First-principles data

r²SCAN + Landauer transport run on the (40-45) twin boundary in WC-type TaN (remark: this method missed its lab check on pure metals' clean boundaries; a lower structure may exist; sensitive to the cell, as the crystal has few channels) finished: specific resistance = 67.4 fΩ m², mean electron reflection probability = 66.4 %, Landauer conductance per area = 0.009841 ×10¹⁵ S/m²
r²SCAN + Landauer transport run on (110)/(114) asymmetric tilt interface between two fcc Au grains in the Σ3 misorientation about [11̄0] (remark: this method missed its lab check) finished: specific resistance = 0.144 fΩ m², mean electron reflection probability (incident from the (110) grain) = 12.6 %, mean electron reflection probability (incident from the (114) grain) = 10.1 %, Landauer conductance per area = 0.7899 ×10¹⁵ S/m²
r²SCAN + Landauer transport run on Σ17 (410)[001] symmetric tilt grain boundary in bcc W (remark: this method missed its lab check) finished: specific resistance = 1.10 fΩ m², mean electron reflection probability = 49.2 %, Landauer conductance per area = 0.4456 ×10¹⁵ S/m²
r²SCAN + Landauer transport run on the bcc Mo(110) / CsCl-type OsAl(110) junction, listed from the bottom up, matched at 4:2 surface cells, strained by up to 2.6%, close-packed rows parallel (remark: this method missed its lab check on sharp joins of pure metals; an idealized interface) finished: specific resistance = 2.83 fΩ m², mean electron reflection probability (incident from the lower Mo) = 77.6 %, mean electron reflection probability (incident from the upper OsAl) = 78.5 %, Landauer conductance per area = 0.2759 ×10¹⁵ S/m²
LAK + Landauer transport run on RhAl (CsCl structure) Σ3 (551̄)/(117)[11̄0] ATGB (remark: the same calculation in r2SCAN missed its lab check on pure metals' clean boundaries) finished: specific resistance = 4.26 fΩ m², mean electron reflection probability (incident from the (55-1) grain) = 62.5 %, mean electron reflection probability (incident from the (117) grain) = 66.1 %, Landauer conductance per area = 0.1508 ×10¹⁵ S/m²
LAK + Landauer transport run on asymmetric grain boundary in Os₂Al₃-type Ru₂Al₃ with boundary planes (1 2 5̄) and (1̄ 1 4̄) and a misorientation angle of 50° (remark: the same calculation in r2SCAN missed its lab check on pure metals' clean boundaries; a form of nearly equal energy has another resistance; may not be converged) finished: specific resistance = 3.17 fΩ m², mean electron reflection probability (incident from the (1 2 -5) grain) = 60.2 %, mean electron reflection probability (incident from the (-1 1 -4) grain) = 59.2 %, Landauer conductance per area = 0.1883 ×10¹⁵ S/m²
PBEsol + Landauer transport run on Σ99 (771)[1-10] symmetric tilt grain boundary in rock-salt TiN (remark: the same calculation in r2SCAN missed its lab check on pure metals' clean boundaries; a lower structure may exist) finished: specific resistance = 0.491 fΩ m², mean electron reflection probability = 38.3 %, Landauer conductance per area = 0.7794 ×10¹⁵ S/m²
PBEsol + Landauer transport run on bcc Ta(110) / MnP-type NiSi(010) junction, listed from the bottom up, matched at 11:3 surface cells, strained by up to 0.8%, each crystal's close-packed rows turned from the last one's by 7° (remark: the same calculation in r2SCAN missed its lab check on sharp joins of pure metals; an idealized interface; a lower structure may exist) finished: specific resistance = 2.01 fΩ m², mean electron reflection probability (incident from the lower Ta) = 82.1 %, mean electron reflection probability (incident from the upper NiSi) = 44.6 %, Landauer conductance per area = 0.3154 ×10¹⁵ S/m²
PBEsol + Landauer transport run on Σ13 (510)[001] symmetric tilt grain boundary in CsCl-type IrAl (remark: the same calculation in r2SCAN missed its lab check on pure metals' clean boundaries; the boundary changed form in its last relaxation) finished: specific resistance = 6.22 fΩ m², mean electron reflection probability = 67.8 %, Landauer conductance per area = 0.1090 ×10¹⁵ S/m²
PBEsol + Landauer transport run on a fault with a vector of about [0.25 -0.5 0.25], which began as the Al-rich antiphase boundary on (1 0 1) with displacement vector 1/2[1 -1 0] in L12 Al3Lu (remark: the same calculation in r2SCAN missed its lab check on pure metals' clean boundaries; it slid to another displacement vector as it relaxed) finished: specific resistance = 0.805 fΩ m², mean electron reflection probability = 32.6 %, Landauer conductance per area = 0.4049 ×10¹⁵ S/m²
LAK + Landauer transport run on hcp Ru(0001) / P63/mmc Al3Ir(11-20) junction, listed from the bottom up, matched at 17:2 surface cells, strained by up to 2.5%, each crystal's close-packed rows turned from the last one's by 9° (remark: the same calculation in r2SCAN missed its lab check on sharp joins of pure metals; an idealized interface; sensitive to the cell, as the crystal has few channels) finished: specific resistance = 6.33 fΩ m², mean electron reflection probability (incident from the lower Ru) = 93.5 %, mean electron reflection probability (incident from the upper Al3Ir) = 44.5 %, Landauer conductance per area = 0.1089 ×10¹⁵ S/m²
PBEsol + Landauer transport run on the fcc Cu(111) / Rh2Si-terminated MnP-type RhSi(101) junction, listed from the bottom up, matched at 20:4 surface cells, strained by up to 1.8%, each crystal's close-packed rows turned from the last one's by 10° (remark: the same calculation in r2SCAN missed its lab check on sharp joins of pure metals; an idealized interface; sensitive to the cell, as the crystal has few channels) finished: specific resistance = 5.37 fΩ m², mean electron reflection probability (incident from the lower Cu) = 89.4 %, mean electron reflection probability (incident from the upper RhSi) = 38.2 %, Landauer conductance per area = 0.1188 ×10¹⁵ S/m²
PBEsol+SOC + Landauer transport run on fcc-Ir(111)/rs-ZrN(001)/fcc-Ir(111) with a 4-atomic-layer ZrN film, listed from the bottom up, matched at 5:3:5 surface cells, strained by up to 1.8%, each crystal's close-packed rows turned from the last one's by 14° then 14°, the two leads aligned (remark: the same calculation in r2SCAN missed its lab check on sharp joins of pure metals; an idealized interface) finished: specific resistance = 19.7 fΩ m², mean electron reflection probability = 97.3 %, Landauer conductance per area = 0.04932 ×10¹⁵ S/m²
r²SCAN + Landauer transport run on the fcc Cu(111) / CsCl-type ScAl(110) junction, listed from the bottom up, matched at 20:7 surface cells, strained by up to 0.9%, each crystal's close-packed rows turned from the last one's by 6° (remark: this method missed its lab check on sharp joins of pure metals; an idealized interface) finished: specific resistance = 2.77 fΩ m², mean electron reflection probability (incident from the lower Cu) = 80.0 %, mean electron reflection probability (incident from the upper ScAl) = 42.7 %, Landauer conductance per area = 0.2219 ×10¹⁵ S/m²
PBEsol + Landauer transport run on the (40-41)[1-210] symmetric tilt grain boundary in hcp Ru (remark: the same calculation in r2SCAN missed its lab check) finished: specific resistance = 0.616 fΩ m², mean electron reflection probability = 46.9 %, Landauer conductance per area = 0.7622 ×10¹⁵ S/m²
r²SCAN + Landauer transport run on Σ49 (853)[-111] symmetric tilt grain boundary in fcc Rh (remark: this method missed its lab check) finished: specific resistance = 0.469 fΩ m², mean electron reflection probability = 52.0 %, Landauer conductance per area = 1.108 ×10¹⁵ S/m²